DFT results

cassiterite (SnO2) by DFT (r2SCAN) -> crystallographic density Dx 6.90 g/cm3, crystal binding energy relative to isolated atoms 4.85 eV per atom; vs measured: density = 6.95 g/cm³ (cassiterite, single crystal), cohesive energy = 1381.1 kJ/mol (standard enthalpy of atomisation at 298 K)
Mg4VO5 [C2/m, no. 12] by r2SCAN+U -> G-modulus 129 GPa, modulus of elasticity 310 GPa
Sc5Mo2 [I4/mmm] by DFT (r2SCAN) (remark: the magnetic order is undecided) -> maximum local magnetic moment 0.60 μB, volume magnetization μ0M 0.00 T, magnitude of the spin polarisation P at the Fermi energy 0.00 %, energy gain of the FM state over the most stable alternative spin configuration -1 meV per magnetic atom
La3HfO [Pm-3m, no. 221] by r2SCAN+rVV10 -> E_form -1.12 eV per atom
BeZnGe2Sb4 [I-42m, no. 121] by hybrid DFT (HSE06) -> volume per atom 26.8 Å^3/atom
In4SbTe3(1 0 0) slab [I4/mmm, no. 139] by r2SCAN+rVV10 -> workfunction 4.45 eV
AgGaS2 [P3m1, no. 156] by DFT (r2SCAN) -> hydrogenic acceptor level depth EA − EV 16.1 meV, aB* of a hydrogen-like acceptor 14.5 Å, hydrogenic donor ionization energy ED 7.5 meV, hydrogenic donor radius 32.7 Å, static relative permittivity εr screening a point charge 30.3
NaLa8Ag7O16 [P-1] by r2SCANh -> calculated Eg 4.00 eV